Calculated properties

Within r²SCAN+rVV10, Ba₂CaIn₂P₄ (space group C2/m) is found to have a 5p-projected electron count per Ba site in the occupied bands of 6.0, a band center ε_5p − E_VBM of occupied Ba states of -13.50 eV, a 5s-projected electron count per In site in the occupied bands of 1.0, a band center ε_5s − E_VBM of occupied In states of -6.58 eV, a 5p-projected electron count per In site in the occupied bands of 1.9 and a 3p-projected electron count per P site in the occupied bands of 4.4.